First-principles data

Tersoff (force field) gives SiGe (space group P-6m2) a volume of 21.3 Å³/atom.

DFT (r2SCAN) gives TiPt2 (space group Cmcm) an energy of formation of -0.93 eV/atom.

B3PW91 gives HfK2TeO6 (space group Fm-3m, No. 225) (+1.2% [001] uniaxial strain) a computed smallest direct gap of 4.433 eV.

DFT (PBEsol) gives NiCuBa2Ge6 (space group Amm2, No. 38) (pressure: 4 GPa) a density of states within about 0.2 eV of the Fermi level of 0.314 states/eV per atom.

DFT (PBEsol) gives BiCdMgLi2Sb (space group Pmm2, No. 25) a volume of 25.0 Å³/atom.

DFT (LDA) gives Ga2BP3 (space group P3m1, No. 156) a bulk modulus of 106 GPa.

r2SCAN+rVV10 predicts that TaSe2 (tantalum diselenide) (space group R-3m, No. 166) has a density of states within about 0.2 eV of the Fermi level of 0.530 states/eV per atom and a mean Fermi velocity of 5.069 10⁵ m/s.

DFT (PBEsol) predicts that Zn2AuTa (space group Fm-3m, No. 225) (remark: without LO-TO splitting) has a top optical phonon of 191 cm-1.

TM predicts that CuBaAs2 (space group Cmcm, No. 63) ((001) in-plane biaxial strain of -1.5%, no out-of-plane cell relaxation) has a density of states within about 0.2 eV of the Fermi level of 0.329 states/eV per atom.

r2SCAN+SOC gives ZnRh2Ca2 (space group Immm, No. 71) an energy of formation of -0.49 eV/atom.

GW (G₀W₀@r2SCAN) gives Ga5In3P2As6 (space group R3m, No. 160) (+1.6% (0001) biaxial strain) a computed band gap of 0.71 eV.

hybrid DFT (HSE06) gives HgCdC4N4Se4 (space group I-4, No. 82) a computed band gap of 3.25 eV.

r2SCAN+rVV10 gives Sn3S2Se4 (space group P-3m1, No. 164) (+4.5% (0001) biaxial strain) a computed smallest direct gap of 0.536 eV.

MACE-MPA-0 (machine-learned potential) gives Cs3PS3 (space group R3m, No. 160) a bulk modulus of 15 GPa.

DFT (r2SCAN) predicts that Pt2Mo2TiHf3 (space group I4mm, No. 107) has a computed band gap of 0.00 eV.

DFT (r2SCAN) gives SnAlPd (space group F-43m, No. 216) a density of states within about 0.4 eV of the Fermi level of 0.305 states/eV per atom, a highest zone-centre vibration of the computed cell of 236.4 cm⁻¹ and an energy of mixing from PdAl2 and PdSn2 in the Fm-3m structure of -3.617 meV/atom.

DFT (LDA) predicts that alpha-ThSi2-type LaSi2 (space group I41/amd) (remark: without LO-TO splitting) has a top optical phonon of 428 cm-1.

DFT (r2SCAN) predicts that NbHf2Si (space group P4/mmm, No. 123) (in the Hf2NbGa lattice) has a resistivity times mean free path, ρλ (in the basal plane) of 10.40 10⁻¹⁶ Ω m².

DFT (r2SCAN) gives V (vanadium) (space group Fddd, No. 70) a density of 6.281 g/cm³, a mean distance to the nearest neighbour of 2.422 Å, a lattice constant a of 2.422 Å, a lattice constant b of 4.982 Å, a lattice constant c of 8.930 Å and a mean distance from the V site to its 10 nearest neighbours of 2.643 Å. In experiments on V (bcc, Im-3m), the density is 5.96 g/cm³ (293 K).

HSEsol gives AlInNbHf (space group P4mm, No. 99) a density of states within about 0.2 eV of the Fermi level of 0.346 states/eV per atom and a mean Fermi velocity of 5.155 10⁵ m/s.

GFN1-xTB (tight binding) gives Al3GaIn2P6 (space group P31m, No. 157) a volume of 23.1 Å³/atom.

DFT (PBEsol) gives Hf6CNO (space group P312) (-3% uniaxial strain along [1-100]) (remark: without LO-TO splitting) a top optical phonon of 631 cm-1.

DFT (PBEsol) gives GaCuW4 (space group I422, No. 97) a density of states within about 0.2 eV of the Fermi level of 0.590 states/eV per atom, a shear modulus (Hill average) of 85.48 GPa, a Young's modulus (Hill average) of 231.8 GPa, an elastic constant C11 of 360.6 GPa, an elastic constant C12 of 255.7 GPa and an elastic constant C13 of 200.5 GPa.

hybrid DFT (HSE06) predicts that CdPb4Se5 (space group I4/m, No. 87) has an energy of formation of -0.60 eV/atom.

DFT (PBEsol) gives SnHgNa2SeS3 (space group P1, No. 1) a mean electron mass of 0.25 m_e.

PET-OMAD-S (machine-learned potential) predicts that NaAg3ZrSe4 (space group P-43m) (remark: without LO-TO splitting) has a top optical phonon of 272 cm-1.

mTASK gives CaCdO2 (space group R-3m) a hole mass (harmonic mean over directions) of 0.846 m_e.

HSE12s gives Ag3Ni (space group Pm-3m, No. 221) a computed band gap of 0.00 eV.

DD-r2SCANH predicts that Pb2Hg4Se3S3 (space group P1) has a computed smallest direct gap of 2.187 eV.

optB88-vdW predicts that Cd5BeS4Se2 (space group Cm, No. 8) has a mean electron mass of 0.13 m_e.

SCAN+rVV10 gives Fe2CaSi2 (space group I4/mmm, No. 139) (ε = +2% along [100], all other strain components zero) a density of states within about 0.2 eV of the Fermi level of 0.409 states/eV per atom, a spin polarisation near the Fermi level of 49.37 %, a largest spin moment on one atom of 2.199 μB, an energy relative to the unstrained cell of 4.360 meV/atom and a uniaxial stress, positive in tension of 3.325 GPa.

DFT (PBEsol) predicts that NaZnSb (sodium zinc antimonide) (space group P-6m2, No. 187) has a lowest optical phonon at the zone centre (negative if imaginary) of 46.44 cm⁻¹.